Computed values

Within GGA-PBEsol, Ti2Sn in P63/mmc (+1.2% shear strain between [1-100] and [0001]) (remark: doubtful: the average over energy may be far from the value at the Fermi level itself, and can even change the other way) is found to have a DOS near EF (about ±0.2 eV) of 0.606 states/eV per atom.

Within PET-OMat-S (machine-learned potential), CaMn2O3 in Immm is found to have a compression modulus of 127 GPa.